Calculated properties

When Ga₂AgY₂ in C2/m is calculated with DFT-r2SCAN, the Ga 4p PDOS per atom integrated over occupied states is 2.6 and the mean energy of the filled gallium 4p states measured from the Fermi level is -2.02 eV.

We ran r2SCAN+rVV10 on Rh₂PtTe₆ in P3̄1m and found that its DOS at EF with SOC is 0.35 per eV per atom.

When Al₃AgSc₃Si₂ in P6̄2m is calculated with DFT-r2SCAN, the Re εr at 633 nm wavelength is 3.0 and the optical dielectric constant (imaginary part, 633 nm) is 23.

When Sn₆Co₆La in P6/mmm is calculated with DFT-r2SCAN, the E_form is 0.00 eV per atom.

When TiCo6Ga5 in Cmmm is calculated with DFT-r2SCAN, the shortest Co–Ga distance is 2.47 Å and the shortest Ti–Co distance is 2.50 Å.

When Au₂Ba₃As₄ in C2/m is calculated with r2SCAN+rVV10, the shear modulus is 27.5 GPa, the elastic modulus is 70.2 GPa, the Poisson ratio (ν) is 0.28, the density is 7.35 g/cm3, the bulk modulus is 50.6 GPa and the elastic anisotropy (universal index) is 0.53.

When Ni12GaB5 in Immm is calculated with DFT-r2SCAN, the interband ε2 at 3 eV is 9.6 and the interband ε2 at 5 eV is 7.2.

We ran DFT-HSE06 on CdAgYCl₆ in P3̄1c and found that its calculated smallest direct band-gap energy Eg,dir is 4.30 eV and its calculated E_gap with SO coupling is 4.26 eV.

We ran DFT-r2SCAN on Y₆P₃SeS₂ in C2/m and found that its dip position in the reflection spectrum is 630 nm and its dip reflectivity R_dip is 4 %.

When MgGa2GeN4 in I-42m is calculated with DFT-r2SCAN, the Ge 4p PDOS per atom integrated over occupied states is 1.2, the centroid of the occupied Ge 4p PDOS (E_VBM = 0) is -3.72 eV, the N 2p PDOS per atom integrated over occupied states is 4.4 and the centroid of the occupied N 2p PDOS (E_VBM = 0) is -2.46 eV.

We ran DFT-HSE06 on RbFe₃Se₂O₁₄H₆ in R3̄m and found that its calculated E_gap is 3.29 eV.

When Ba3CeTh2P6 in C2/m is calculated with r2SCAN+rVV10, the V/N is 29.4 Å^3/atom.

We ran DFT-r2SCAN on NiGeP in Pmn2₁ (remark: metallic, and in good metals electrons carry most of the heat) and found that its K/μ is 1.52, its longitudinal wave velocity is 6.34 km/s, its transverse speed of sound is 3.76 km/s, its average speed of sound is 4.16 km/s, its Debye temperature is 509 K and its minimum lattice thermal conductivity κ_min is 1.3 W m-1 K-1.

We ran DFT-r2SCAN on Ag₂SrTeO₆ in P2₁/c and found that its O 2p PDOS per atom integrated over occupied states is 5.0 and its centroid of the occupied O 2p PDOS (E_VBM = 0) is -2.98 eV.

When W₂RuSe₄ in P1̄ is calculated with DFT-r2SCAN, the C24 is 1.5 GPa, the C25 is 1.2 GPa, the C26 is -6.9 GPa, the C34 is -11.6 GPa, the C35 is 4.0 GPa and the C36 is 1.2 GPa.

When Sn₃Ni₁₂Ti in P4/mmm is calculated with DFT-r2SCAN, the interband ε2 at 0.5 eV is 43, the interband ε2 at 0.75 eV is 70, the interband ε2 at 1 eV is 72, the interband ε2 at 1.25 eV is 65, the interband ε2 at 1.5 eV is 47 and the interband ε2 at 2 eV is 23.